Relaxed structures from a DFT study of Re on Ta's site at the ⟨100⟩ edge dislocation in Ta (Im-3m)

They can include metastable forms and reference structures, such as a clean host or a free molecule. Learned potentials proposed many of the starting structures, and made any amorphous part.

The defect in the dipole's cell (ReTa407), relaxed in PBEsol with the first 200 atoms held:
408
Lattice="28.0768 0 0 0.112 27.8346 2.3206 0 0 9.2825" pbc="T T T"
Ta 12.309 1.242 2.318
Ta 5.327 1.472 2.318
Ta 8.729 1.502 2.318
Ta 14.313 3.249 2.318
Ta 3.347 3.497 2.319
Ta 10.697 3.538 2.317
Ta 7.019 3.828 2.317
Ta 16.106 5.436 2.319
Ta 19.435 5.353 2.319
Ta 26.097 5.458 2.318
Ta 1.37 5.593 2.318
Ta 12.763 5.572 2.317
Ta 4.778 5.749 2.321
Ta 9.258 5.774 2.313
Ta 17.836 7.697 2.318
Ta 21.106 7.659 2.319
Ta 24.381 7.711 2.319
Ta 14.589 7.81 2.318
Ta 27.636 7.831 2.318
Ta 2.739 8.019 2.319
Ta 11.427 8.005 2.315
Ta 5.71 8.284 2.317
Ta 8.484 8.375 2.315
Ta 19.503 10.005 2.319
Ta 22.727 10.01 2.32
Ta 16.317 10.117 2.317
Ta 25.921 10.127 2.32
Ta 0.963 10.323 2.319
Ta 13.211 10.316 2.317
Ta 4.005 10.595 2.318
Ta 10.188 10.617 2.316
Ta 7.082 10.804 2.316
Ta 14.852 12.637 2.318
Ta 2.404 12.882 2.318
Ta 11.787 12.89 2.317
Ta 5.515 13.109 2.318
Ta 8.672 13.114 2.316
Ta 3.933 15.4 2.317
Ta 10.266 15.406 2.318
Ta 7.101 15.495 2.317
Ta 5.497 17.825 2.317
Ta 8.721 17.83 2.318
Ta 10.388 20.138 2.319
Ta 7.118 20.176 2.318
Ta 5.461 22.47 2.318
Ta 8.789 22.482 2.318
Ta 10.51 24.734 2.319
Ta 7.131 24.783 2.318
Ta 5.442 27.041 2.318
Ta 8.841 27.06 2.318
Ta 3.553 1.359 4.638
Ta 10.469 1.425 4.638
Ta 7.043 1.525 4.638
Ta 1.551 3.376 4.639
Ta 12.562 3.352 4.638
Ta 5.207 3.688 4.639
Ta 8.789 3.801 4.638
Ta 17.769 5.387 4.64
Ta 24.431 5.407 4.639
Ta 14.436 5.5 4.639
Ta 27.765 5.52 4.638
Ta 11.097 5.629 4.637
Ta 3.053 5.663 4.64
Ta 6.778 5.936 4.645
Ta 16.206 7.748 4.639
Ta 19.47 7.666 4.639
Ta 22.744 7.674 4.64
Ta 26.014 7.767 4.639
Ta 1.161 7.909 4.639
Ta 12.992 7.902 4.637
Ta 4.266 8.111 4.638
Ta 9.918 8.076 4.635
Ta 7.119 8.6 4.637
Ta 17.903 10.046 4.639
Ta 21.115 9.994 4.641
Ta 24.33 10.056 4.641
Ta 14.75 10.207 4.638
Ta 27.495 10.216 4.64
Ta 2.487 10.444 4.639
Ta 11.692 10.442 4.636
Ta 5.509 10.768 4.638
Ta 8.679 10.779 4.637
Ta 0.867 12.76 4.639
Ta 13.315 12.758 4.638
Ta 3.943 13.016 4.638
Ta 10.246 13.026 4.637
Ta 7.096 13.143 4.637
Ta 11.829 15.316 4.639
Ta 5.514 15.464 4.637
Ta 8.687 15.472 4.638
Ta 7.109 17.841 4.638
Ta 10.322 17.789 4.639
Ta 5.48 20.161 4.638
Ta 8.754 20.169 4.639
Ta 10.455 22.448 4.638
Ta 7.124 22.491 4.639
Ta 5.441 24.76 4.639
Ta 8.823 24.775 4.639
Ta 10.546 27.007 4.639
Ta 7.143 27.07 4.639
Ta 12.309 1.242 6.959
Ta 5.327 1.472 6.959
Ta 8.729 1.501 6.959
Ta 14.313 3.249 6.96
Ta 3.347 3.497 6.96
Ta 10.697 3.538 6.958
Ta 7.019 3.828 6.959
Ta 16.106 5.436 6.96
Ta 19.435 5.353 6.96
Ta 26.097 5.458 6.959
Ta 1.37 5.593 6.959
Ta 12.763 5.572 6.958
Ta 4.778 5.749 6.962
Ta 9.258 5.774 6.954
Ta 17.836 7.697 6.96
Ta 21.106 7.659 6.961
Ta 24.381 7.711 6.96
Ta 14.589 7.81 6.959
Ta 27.636 7.831 6.959
Ta 2.739 8.019 6.96
Ta 11.427 8.005 6.956
Ta 5.71 8.284 6.958
Ta 8.484 8.375 6.956
Ta 19.503 10.005 6.96
Ta 22.727 10.01 6.962
Ta 16.317 10.117 6.959
Ta 25.921 10.127 6.961
Ta 0.963 10.323 6.96
Ta 13.211 10.316 6.958
Ta 4.005 10.595 6.959
Ta 10.188 10.617 6.957
Ta 7.082 10.804 6.958
Ta 14.852 12.637 6.959
Ta 2.404 12.882 6.959
Ta 11.787 12.89 6.958
Ta 5.515 13.109 6.959
Ta 8.672 13.114 6.957
Ta 3.933 15.4 6.958
Ta 10.266 15.406 6.959
Ta 7.101 15.495 6.958
Ta 5.497 17.825 6.958
Ta 8.721 17.83 6.959
Ta 10.388 20.138 6.96
Ta 7.118 20.176 6.959
Ta 5.461 22.47 6.96
Ta 8.789 22.482 6.959
Ta 10.51 24.734 6.96
Ta 7.131 24.783 6.959
Ta 5.442 27.041 6.959
Ta 8.841 27.06 6.96
Ta 3.553 1.359 9.279
Ta 10.469 1.425 9.279
Ta 7.043 1.525 9.279
Ta 1.551 3.376 9.28
Ta 12.562 3.352 9.279
Ta 5.206 3.688 9.28
Ta 8.789 3.801 9.279
Ta 17.769 5.387 9.281
Ta 24.431 5.407 9.279
Ta 14.436 5.5 9.28
Ta 27.765 5.52 9.279
Ta 11.097 5.629 9.277
Ta 3.053 5.663 9.281
Ta 6.778 5.936 9.285
Ta 16.206 7.748 9.28
Ta 19.47 7.666 9.28
Ta 22.744 7.674 9.281
Ta 26.014 7.767 9.28
Ta 1.161 7.909 9.28
Ta 12.992 7.902 9.277
Ta 4.266 8.111 9.279
Ta 9.918 8.076 9.276
Ta 7.119 8.6 9.277
Ta 17.903 10.046 9.279
Ta 21.115 9.994 9.281
Ta 24.33 10.056 9.282
Ta 14.75 10.207 9.279
Ta 27.495 10.216 9.28
Ta 2.487 10.444 9.28
Ta 11.692 10.442 9.277
Ta 5.509 10.768 9.279
Ta 8.679 10.779 9.277
Ta 0.867 12.76 9.28
Ta 13.315 12.758 9.279
Ta 3.943 13.016 9.279
Ta 10.246 13.026 9.278
Ta 7.096 13.143 9.278
Ta 11.829 15.316 9.28
Ta 5.514 15.464 9.278
Ta 8.687 15.472 9.279
Ta 7.109 17.841 9.278
Ta 10.322 17.789 9.28
Ta 5.48 20.161 9.279
Ta 8.754 20.169 9.28
Ta 10.455 22.448 9.279
Ta 7.125 22.491 9.279
Ta 5.441 24.76 9.28
Ta 8.823 24.775 9.28
Ta 10.546 27.007 9.279
Ta 7.143 27.07 9.279
Ta 19.965 21.856 1.983
Ta 19.363 0.76 2.318
Ta 22.795 0.821 2.319
Ta 15.971 0.867 2.318
Ta 26.281 0.993 2.318
Ta 1.754 1.221 2.318
Ta 17.701 3.08 2.318
Ta 21.08 3.053 2.318
Ta 24.463 3.137 2.318
Ta 27.897 3.289 2.318
Ta 22.758 5.373 2.318
Ta 17.964 12.415 2.32
Ta 21.128 12.351 2.319
Ta 24.288 12.449 2.319
Ta 27.396 12.647 2.319
Ta 19.555 14.712 2.319
Ta 22.706 14.762 2.317
Ta 16.42 14.91 2.32
Ta 25.796 14.971 2.318
Ta 0.803 15.195 2.319
Ta 13.365 15.204 2.32
Ta 21.13 17.042 2.31
Ta 17.967 17.135 2.317
Ta 24.172 17.296 2.313
Ta 14.982 17.531 2.321
Ta 27.228 17.514 2.317
Ta 2.293 17.697 2.317
Ta 11.9 17.722 2.319
Ta 19.53 19.253 2.323
Ta 22.395 19.628 2.316
Ta 25.467 19.836 2.316
Ta 16.743 19.94 2.321
Ta 0.589 19.987 2.319
Ta 13.629 20.041 2.321
Ta 3.843 20.114 2.318
Ta 23.494 22.081 2.275
Ta 26.884 22.237 2.32
Ta 2.136 22.365 2.319
Ta 12.116 22.405 2.319
Ta 15.428 22.352 2.32
Ta 17.818 24.04 2.318
Ta 21.402 24.132 2.345
Ta 24.957 24.369 2.312
Ta 0.364 24.562 2.318
Ta 13.882 24.625 2.32
Ta 3.761 24.71 2.319
Ta 19.505 26.303 2.304
Ta 16.05 26.437 2.323
Ta 22.989 26.445 2.315
Ta 26.542 26.659 2.321
Ta 1.998 26.882 2.318
Ta 12.266 26.935 2.317
Ta 17.669 0.791 4.638
Ta 21.072 0.776 4.636
Ta 24.529 0.901 4.637
Ta 14.21 0.999 4.639
Ta 28.047 1.099 4.638
Ta 19.39 3.049 4.641
Ta 22.771 3.086 4.639
Ta 16.011 3.152 4.639
Ta 26.174 3.205 4.637
Ta 21.093 5.347 4.638
Ta 19.544 12.357 4.641
Ta 22.713 12.382 4.641
Ta 16.397 12.513 4.639
Ta 25.848 12.54 4.64
Ta 21.132 14.703 4.64
Ta 17.983 14.786 4.641
Ta 24.256 14.86 4.64
Ta 14.895 15.074 4.64
Ta 27.335 15.083 4.639
Ta 2.357 15.307 4.638
Ta 19.545 17.059 4.641
Ta 22.655 17.152 4.639
Ta 16.487 17.365 4.641
Ta 25.689 17.412 4.639
Ta 0.708 17.614 4.638
Ta 13.459 17.644 4.639
Ta 3.891 17.773 4.637
Ta 20.98 19.42 4.64
Ta 18.2 19.64 4.644
Ta 23.899 19.735 4.638
Ta 27.048 19.919 4.638
Ta 15.212 19.958 4.641
Ta 2.211 20.054 4.638
Ta 12.015 20.106 4.639
Ta 21.769 21.991 4.637
Ta 17.237 22.216 4.64
Ta 25.188 22.165 4.638
Ta 0.469 22.301 4.639
Ta 3.798 22.421 4.638
Ta 13.782 22.356 4.639
Ta 19.609 23.998 4.637
Ta 23.187 24.245 4.637
Ta 15.745 24.436 4.639
Ta 26.705 24.464 4.638
Ta 2.071 24.64 4.639
Ta 12.193 24.679 4.639
Ta 17.832 26.308 4.639
Ta 21.213 26.348 4.638
Ta 24.764 26.546 4.64
Ta 14.108 26.748 4.638
Ta 0.235 26.767 4.638
Ta 3.732 26.977 4.638
Ta 21.403 24.13 6.93
Ta 19.362 0.761 6.959
Ta 22.794 0.833 6.96
Ta 15.973 0.867 6.959
Ta 26.285 1.003 6.96
Ta 1.756 1.222 6.959
Ta 17.699 3.085 6.959
Ta 21.082 3.058 6.96
Ta 24.465 3.141 6.959
Ta 27.896 3.289 6.959
Ta 22.757 5.372 6.96
Ta 17.963 12.416 6.961
Ta 21.128 12.351 6.963
Ta 24.288 12.449 6.962
Ta 27.396 12.646 6.961
Ta 19.555 14.712 6.963
Ta 22.707 14.763 6.963
Ta 16.42 14.91 6.961
Ta 25.796 14.97 6.961
Ta 0.803 15.194 6.958
Ta 13.365 15.203 6.958
Ta 21.131 17.042 6.971
Ta 17.966 17.134 6.966
Ta 24.173 17.295 6.964
Ta 14.981 17.531 6.96
Ta 27.229 17.514 6.96
Ta 2.293 17.698 6.956
Ta 11.9 17.722 6.959
Ta 19.533 19.25 6.96
Ta 22.397 19.626 6.963
Ta 25.467 19.837 6.96
Ta 16.743 19.94 6.963
Ta 0.589 19.987 6.957
Ta 13.628 20.041 6.959
Ta 3.843 20.114 6.957
Ta 23.493 22.081 7
Ta 26.884 22.237 6.956
Ta 2.137 22.365 6.958
Ta 12.116 22.405 6.958
Ta 15.429 22.353 6.958
Ta 17.821 24.04 6.958
Ta 24.957 24.37 6.963
Ta 0.363 24.562 6.959
Ta 13.882 24.625 6.958
Ta 3.761 24.71 6.959
Ta 19.506 26.302 6.971
Ta 16.05 26.437 6.955
Ta 22.988 26.445 6.962
Ta 26.542 26.659 6.956
Ta 1.998 26.882 6.958
Ta 12.266 26.934 6.958
Ta 19.964 21.854 7.294
Ta 17.669 0.79 9.28
Ta 21.072 0.776 9.285
Ta 24.529 0.901 9.283
Ta 14.21 1 9.28
Ta 28.047 1.099 9.28
Ta 19.39 3.049 9.279
Ta 22.771 3.086 9.281
Ta 16.011 3.152 9.28
Ta 26.174 3.205 9.281
Ta 21.093 5.346 9.281
Ta 19.542 12.358 9.282
Ta 22.714 12.383 9.283
Ta 16.397 12.513 9.28
Ta 25.849 12.539 9.281
Ta 21.13 14.711 9.282
Ta 17.982 14.789 9.282
Ta 24.257 14.862 9.281
Ta 14.891 15.07 9.281
Ta 27.339 15.08 9.28
Ta 2.358 15.308 9.279
Ta 19.542 17.068 9.283
Ta 22.649 17.172 9.28
Ta 16.478 17.357 9.283
Ta 25.696 17.409 9.28
Ta 0.714 17.615 9.279
Ta 13.458 17.642 9.28
Ta 3.891 17.773 9.278
Ta 20.968 19.545 9.281
Ta 18.19 19.638 9.283
Ta 23.922 19.744 9.28
Ta 27.064 19.913 9.28
Ta 15.203 19.962 9.282
Ta 2.214 20.056 9.279
Ta 12.017 20.104 9.28
Re 21.924 21.984 9.279
Ta 17.231 22.223 9.282
Ta 25.236 22.169 9.279
Ta 0.474 22.304 9.28
Ta 3.797 22.421 9.28
Ta 13.778 22.357 9.28
Ta 19.665 24.002 9.279
Ta 23.182 24.269 9.279
Ta 15.726 24.442 9.28
Ta 26.715 24.479 9.279
Ta 2.073 24.642 9.28
Ta 12.195 24.68 9.28
Ta 17.806 26.317 9.279
Ta 21.24 26.365 9.278
Ta 24.776 26.564 9.28
Ta 14.108 26.75 9.279
Ta 0.237 26.772 9.279
Ta 3.732 26.977 9.279

The defect in the dipole's cell (ReTa407), relaxed in PBEsol with the first 194 atoms held:
408
Lattice="28.0768 0 0 0.112 27.8346 2.3206 0 0 9.2825" pbc="T T T"
Ta 19.383 0.775 2.318
Ta 22.782 0.793 2.319
Ta 15.951 0.914 2.319
Ta 26.24 0.953 2.319
Ta 17.715 3.101 2.318
Ta 21.093 3.052 2.319
Ta 24.468 3.122 2.318
Ta 14.313 3.249 2.318
Ta 27.883 3.274 2.318
Ta 3.347 3.497 2.319
Ta 10.697 3.538 2.317
Ta 7.019 3.828 2.317
Ta 16.106 5.436 2.319
Ta 19.435 5.353 2.319
Ta 22.764 5.365 2.319
Ta 26.097 5.458 2.318
Ta 1.37 5.593 2.318
Ta 12.763 5.572 2.317
Ta 4.778 5.749 2.321
Ta 9.258 5.774 2.313
Ta 17.836 7.697 2.318
Ta 21.106 7.659 2.319
Ta 24.381 7.711 2.319
Ta 14.589 7.81 2.318
Ta 27.636 7.831 2.318
Ta 2.739 8.019 2.319
Ta 11.427 8.005 2.315
Ta 5.71 8.284 2.317
Ta 8.484 8.375 2.315
Ta 19.503 10.005 2.319
Ta 22.727 10.01 2.32
Ta 16.317 10.117 2.317
Ta 25.921 10.127 2.32
Ta 0.963 10.323 2.319
Ta 13.211 10.316 2.317
Ta 21.123 12.34 2.32
Ta 17.958 12.429 2.319
Ta 24.292 12.435 2.32
Ta 19.552 14.721 2.321
Ta 22.71 14.726 2.319
Ta 21.143 17.031 2.32
Ta 19.74 19.46 2.322
Ta 22.514 19.551 2.32
Ta 18.967 22.061 2.325
Ta 23.446 22.086 2.318
Ta 21.206 24.007 2.319
Ta 19.495 26.333 2.319
Ta 22.897 26.362 2.319
Ta 17.678 0.828 4.639
Ta 21.081 0.765 4.639
Ta 24.498 0.855 4.64
Ta 19.401 3.06 4.639
Ta 22.783 3.075 4.639
Ta 16.023 3.164 4.639
Ta 26.164 3.188 4.639
Ta 1.551 3.376 4.639
Ta 12.562 3.352 4.638
Ta 5.207 3.688 4.639
Ta 8.789 3.801 4.638
Ta 21.1 5.344 4.639
Ta 17.769 5.387 4.64
Ta 24.431 5.407 4.639
Ta 14.436 5.5 4.639
Ta 27.765 5.52 4.638
Ta 11.097 5.629 4.637
Ta 3.053 5.663 4.64
Ta 6.778 5.936 4.645
Ta 16.206 7.748 4.639
Ta 19.47 7.666 4.639
Ta 22.744 7.674 4.64
Ta 26.014 7.767 4.639
Ta 1.161 7.909 4.639
Ta 12.992 7.902 4.637
Ta 4.266 8.111 4.638
Ta 9.918 8.076 4.635
Ta 7.119 8.6 4.637
Ta 17.903 10.046 4.639
Ta 21.115 9.994 4.641
Ta 24.33 10.056 4.641
Ta 14.75 10.207 4.638
Ta 27.495 10.216 4.64
Ta 19.537 12.363 4.64
Ta 22.71 12.371 4.641
Ta 16.396 12.52 4.639
Ta 25.858 12.526 4.64
Ta 21.129 14.691 4.641
Ta 17.979 14.809 4.641
Ta 24.281 14.818 4.64
Ta 19.545 17.056 4.641
Ta 22.715 17.067 4.64
Ta 21.105 19.235 4.641
Ta 21.446 21.899 4.638
Ta 19.435 24.034 4.64
Ta 23.018 24.146 4.639
Ta 21.181 26.31 4.64
Ta 17.755 26.41 4.64
Ta 24.671 26.476 4.64
Ta 19.383 0.775 6.96
Ta 22.782 0.793 6.96
Ta 15.951 0.914 6.96
Ta 26.24 0.953 6.96
Ta 17.715 3.101 6.96
Ta 21.093 3.052 6.96
Ta 24.468 3.122 6.959
Ta 14.313 3.249 6.96
Ta 27.883 3.274 6.959
Ta 3.347 3.497 6.96
Ta 10.697 3.538 6.958
Ta 7.019 3.828 6.959
Ta 16.106 5.436 6.96
Ta 19.435 5.353 6.96
Ta 22.764 5.365 6.96
Ta 26.097 5.458 6.959
Ta 1.37 5.593 6.959
Ta 12.763 5.572 6.958
Ta 4.778 5.749 6.962
Ta 9.258 5.774 6.954
Ta 17.836 7.697 6.96
Ta 21.106 7.659 6.961
Ta 24.381 7.711 6.96
Ta 14.589 7.81 6.959
Ta 27.636 7.831 6.959
Ta 2.739 8.019 6.96
Ta 11.427 8.005 6.956
Ta 5.71 8.284 6.958
Ta 8.484 8.375 6.956
Ta 19.503 10.005 6.96
Ta 22.727 10.01 6.962
Ta 16.317 10.117 6.959
Ta 25.921 10.127 6.961
Ta 0.963 10.323 6.96
Ta 13.211 10.316 6.958
Ta 21.123 12.34 6.962
Ta 17.958 12.429 6.96
Ta 24.292 12.435 6.961
Ta 19.552 14.721 6.962
Ta 22.71 14.726 6.961
Ta 21.143 17.031 6.961
Ta 19.741 19.461 6.963
Ta 22.515 19.551 6.961
Ta 18.966 22.062 6.966
Ta 23.446 22.086 6.959
Ta 21.206 24.007 6.961
Ta 19.495 26.333 6.96
Ta 22.897 26.362 6.96
Ta 17.678 0.828 9.28
Ta 21.081 0.765 9.28
Ta 24.498 0.855 9.281
Ta 19.401 3.06 9.28
Ta 22.783 3.075 9.28
Ta 16.023 3.164 9.28
Ta 26.164 3.188 9.28
Ta 1.551 3.376 9.28
Ta 12.562 3.352 9.279
Ta 5.206 3.688 9.28
Ta 8.789 3.801 9.279
Ta 21.1 5.343 9.28
Ta 17.769 5.387 9.281
Ta 24.431 5.407 9.279
Ta 14.436 5.5 9.28
Ta 27.765 5.52 9.279
Ta 11.097 5.629 9.277
Ta 3.053 5.663 9.281
Ta 6.778 5.936 9.285
Ta 16.206 7.748 9.28
Ta 19.47 7.666 9.28
Ta 22.744 7.674 9.281
Ta 26.014 7.767 9.28
Ta 1.161 7.909 9.28
Ta 12.992 7.902 9.277
Ta 4.266 8.111 9.279
Ta 9.918 8.076 9.276
Ta 7.119 8.6 9.277
Ta 17.903 10.046 9.279
Ta 21.115 9.994 9.281
Ta 24.33 10.056 9.282
Ta 14.75 10.207 9.279
Ta 27.495 10.216 9.28
Ta 19.537 12.363 9.281
Ta 22.71 12.371 9.282
Ta 16.395 12.52 9.279
Ta 25.858 12.526 9.28
Ta 21.129 14.691 9.282
Ta 17.979 14.809 9.282
Ta 24.282 14.818 9.281
Ta 19.545 17.056 9.282
Ta 22.715 17.067 9.281
Ta 21.105 19.235 9.282
Ta 21.447 21.899 9.277
Ta 19.435 24.034 9.281
Ta 23.018 24.146 9.28
Ta 21.181 26.31 9.28
Ta 17.755 26.41 9.281
Ta 24.671 26.476 9.281
Ta 1.74 1.214 2.318
Ta 12.308 1.242 2.317
Ta 5.327 1.47 2.32
Ta 8.729 1.499 2.319
Ta 4.004 10.596 2.318
Ta 10.188 10.617 2.316
Ta 7.081 10.803 2.317
Ta 14.85 12.639 2.318
Ta 27.405 12.642 2.319
Ta 2.405 12.885 2.318
Ta 11.786 12.893 2.317
Ta 5.514 13.106 2.317
Ta 8.673 13.111 2.316
Ta 16.436 14.946 2.319
Ta 25.822 14.953 2.319
Ta 0.824 15.197 2.319
Ta 13.369 15.202 2.318
Ta 3.938 15.405 2.317
Ta 10.261 15.412 2.317
Ta 7.101 15.493 2.317
Ta 18.035 17.218 2.32
Ta 24.221 17.239 2.319
Ta 15.009 17.52 2.319
Ta 27.265 17.513 2.319
Ta 2.31 17.713 2.318
Ta 11.901 17.724 2.319
Ta 5.499 17.831 2.317
Ta 8.719 17.836 2.317
Ta 16.795 19.83 2.322
Ta 25.488 19.816 2.319
Ta 0.596 20.004 2.319
Ta 13.628 20.024 2.319
Ta 3.862 20.125 2.318
Ta 10.37 20.138 2.318
Ta 7.118 20.174 2.318
Ta 26.86 22.241 2.319
Ta 15.454 22.262 2.319
Ta 2.138 22.371 2.32
Ta 12.107 22.393 2.318
Ta 5.464 22.464 2.319
Ta 8.785 22.475 2.317
Ta 17.524 24.297 2.319
Ta 24.88 24.337 2.318
Ta 0.349 24.557 2.319
Ta 13.904 24.582 2.318
Ta 3.764 24.707 2.319
Ta 10.501 24.728 2.319
Ta 7.132 24.787 2.318
Ta 15.911 26.591 2.319
Ta 26.488 26.618 2.319
Ta 1.987 26.877 2.318
Ta 12.27 26.917 2.318
Ta 5.441 27.044 2.318
Ta 8.842 27.062 2.319
Ta 14.159 1.057 4.639
Ta 28.018 1.077 4.639
Ta 3.553 1.358 4.639
Ta 10.47 1.424 4.638
Ta 7.043 1.522 4.638
Ta 2.487 10.445 4.64
Ta 11.692 10.443 4.637
Ta 5.509 10.77 4.639
Ta 8.679 10.78 4.638
Ta 0.868 12.762 4.639
Ta 13.314 12.76 4.639
Ta 3.944 13.019 4.639
Ta 10.245 13.029 4.637
Ta 7.096 13.149 4.637
Ta 14.906 15.079 4.639
Ta 27.36 15.076 4.639
Ta 2.372 15.313 4.64
Ta 11.824 15.32 4.64
Ta 5.514 15.466 4.641
Ta 8.687 15.474 4.642
Ta 16.531 17.394 4.641
Ta 25.738 17.39 4.639
Ta 0.734 17.622 4.64
Ta 13.47 17.631 4.64
Ta 3.903 17.785 4.64
Ta 7.109 17.826 4.62
Ta 10.312 17.795 4.642
Ta 23.958 19.724 4.639
Ta 18.306 19.76 4.642
Ta 15.232 19.934 4.64
Ta 27.063 19.926 4.639
Ta 2.22 20.067 4.638
Ta 12.009 20.085 4.637
Ta 17.125 22.208 4.641
Ta 25.173 22.172 4.638
Ta 0.467 22.311 4.641
Ta 13.781 22.331 4.64
Ta 3.807 22.42 4.644
Ta 10.442 22.44 4.642
Ta 7.125 22.502 4.621
Ta 15.657 24.482 4.639
Ta 26.678 24.457 4.638
Ta 2.068 24.641 4.641
Ta 12.194 24.665 4.64
Ta 5.443 24.756 4.646
Ta 8.822 24.77 4.645
Ta 0.212 26.753 4.639
Ta 14.058 26.774 4.639
Ta 3.728 26.976 4.639
Ta 10.545 27.003 4.64
Ta 7.143 27.064 4.638
Ta 5.515 20.157 4.684
Ta 8.718 20.165 4.685
Ta 1.74 1.214 6.959
Ta 12.308 1.242 6.959
Ta 5.328 1.47 6.958
Ta 8.729 1.499 6.958
Ta 4.004 10.597 6.96
Ta 10.188 10.618 6.958
Ta 7.081 10.806 6.958
Ta 14.85 12.638 6.959
Ta 27.405 12.642 6.96
Ta 2.406 12.885 6.959
Ta 11.785 12.894 6.958
Ta 5.515 13.114 6.959
Ta 8.671 13.119 6.957
Ta 16.437 14.945 6.961
Ta 25.821 14.953 6.96
Ta 0.824 15.198 6.96
Ta 13.369 15.202 6.96
Ta 3.941 15.413 6.958
Ta 10.258 15.42 6.959
Ta 7.101 15.507 6.958
Ta 18.036 17.218 6.961
Ta 24.22 17.239 6.96
Ta 15.014 17.52 6.961
Ta 27.26 17.512 6.96
Ta 2.307 17.71 6.959
Ta 11.903 17.72 6.96
Ta 5.529 17.873 6.958
Ta 8.688 17.879 6.958
Ta 16.796 19.831 6.963
Ta 25.487 19.816 6.96
Ta 0.589 20.004 6.96
Ta 13.636 20.025 6.96
Ta 3.826 20.121 6.96
Ta 10.406 20.134 6.958
Re 7.117 20.167 6.959
Ta 26.855 22.241 6.96
Ta 15.46 22.263 6.961
Ta 2.135 22.375 6.961
Ta 5.501 22.416 6.96
Ta 8.749 22.428 6.959
Ta 12.111 22.396 6.959
Ta 17.525 24.298 6.96
Ta 24.879 24.337 6.959
Ta 0.346 24.557 6.96
Ta 13.906 24.583 6.959
Ta 3.768 24.7 6.96
Ta 10.498 24.72 6.96
Ta 7.132 24.77 6.959
Ta 15.913 26.592 6.96
Ta 26.486 26.618 6.96
Ta 1.988 26.877 6.959
Ta 12.27 26.917 6.959
Ta 5.442 27.036 6.959
Ta 8.84 27.054 6.96
Ta 5.515 20.157 9.233
Ta 8.719 20.165 9.233
Ta 14.16 1.058 9.28
Ta 28.017 1.078 9.281
Ta 3.553 1.357 9.28
Ta 10.469 1.423 9.279
Ta 7.043 1.525 9.28
Ta 2.487 10.445 9.281
Ta 11.692 10.443 9.277
Ta 5.509 10.77 9.279
Ta 8.679 10.78 9.277
Ta 0.868 12.762 9.28
Ta 13.313 12.76 9.279
Ta 3.943 13.019 9.28
Ta 10.245 13.03 9.278
Ta 7.096 13.149 9.279
Ta 14.906 15.079 9.28
Ta 27.36 15.076 9.281
Ta 2.371 15.314 9.278
Ta 11.824 15.32 9.278
Ta 5.514 15.467 9.275
Ta 8.686 15.474 9.275
Ta 16.531 17.394 9.283
Ta 25.738 17.39 9.281
Ta 0.734 17.622 9.279
Ta 13.47 17.631 9.279
Ta 3.903 17.785 9.275
Ta 7.108 17.826 9.296
Ta 10.312 17.795 9.276
Ta 23.958 19.724 9.281
Ta 18.306 19.759 9.284
Ta 15.232 19.934 9.283
Ta 27.063 19.926 9.282
Ta 2.219 20.067 9.281
Ta 12.009 20.085 9.28
Ta 17.125 22.208 9.283
Ta 25.173 22.173 9.281
Ta 0.467 22.311 9.28
Ta 13.781 22.331 9.279
Ta 3.806 22.419 9.277
Ta 10.442 22.44 9.275
Ta 7.125 22.503 9.297
Ta 15.657 24.482 9.281
Ta 26.677 24.457 9.281
Ta 2.068 24.641 9.279
Ta 12.194 24.665 9.279
Ta 5.443 24.756 9.274
Ta 8.822 24.771 9.274
Ta 0.212 26.754 9.279
Ta 14.058 26.774 9.279
Ta 3.728 26.976 9.279
Ta 10.545 27.003 9.279
Ta 7.143 27.065 9.281
